Formula	Space group	System	Functional	Remark	Surface energy [J/m2]
LaRu	P63/mmc	(11-20) surface, 7.3 Å film	DFT-HSE06	doubtful: it includes the strain energy of another functional's geometry	1.23
InAsO4	I41/amd	(110) surface, 9.7 Å film	WC	doubtful: it includes the strain energy of another functional's geometry	0.69
Rb2UO4	I4/mmm	(100) surface, 10.8 Å film	optB86b-vdW	doubtful: it includes the strain energy of another functional's geometry	0.72
Zr2InAl	I4/mmm	(100) surface, 6.5 Å film	DFT-PBEsol	-	1.55
InGa4N2As3	R3m	(11-20) surface, 7.4 Å film	SevenNet-0 (machine-learned potential)	-	-0.05
SrMg₂SnSi (100)	I4mm, no. 107	4.6 Å thin film	DFT-PBEsol	-	0.83
Au2AgSn4	R-3m	(10-11) surface, 3.9 Å film	PET-MAD-S 1.6 (machine-learned potential)	-	0.45
Zr₂CoNi (100)	P2₁/m, no. 11	9.8 Å thin film	HSE12	doubtful: it includes the strain energy of another functional's geometry	1.63
Zr₂TiN₂ (010)	C2/m, no. 12	9.2 Å thin film	DFT-PBEsol	-	1.78
Hf₂ZrRhAu₂Al₃ (010)	Amm2, no. 38	17.4 Å thin film	DFT-PBEsol	-	2.09
Zr₆PdTe₂ (101̄0)	P6̄2m, no. 189	20.0 Å thin film	DFT-PBEsol	-	1.45
BaCdOS (112̄0)	P6₃mc, no. 186	8.3 Å thin film	HISS	doubtful: it includes the strain energy of another functional's geometry	0.57